DFT results

CoAsTe (Pbca, orthorhombic) was studied in r²SCAN shifted to the HSE06 gap, where its long-wavelength limit of the optical refractive index n_∞ equals 4.67, its electronic part of the relative permittivity (ε_el) equals 21.8, its refractive index at a wavelength of 589 nm equals 5.45, its double refraction at long wavelengths equals 0.076, its double refraction for 589 nm light equals 0.427 and its E_onset (direct absorption, α = 1/μm) equals 0.82 eV.

Within r²SCAN shifted to the HSE06 gap, Cs₂ZnO₂ (P2₁/c, monoclinic) is found to have a long-wavelength limit of the optical refractive index n_∞ of 1.82, an electronic part of the relative permittivity (ε_el) of 3.32, a refractive index at a wavelength of 589 nm of 1.87, a double refraction at long wavelengths of 0.030, a double refraction for 589 nm light of 0.032 and an Abbe number V_d of 21.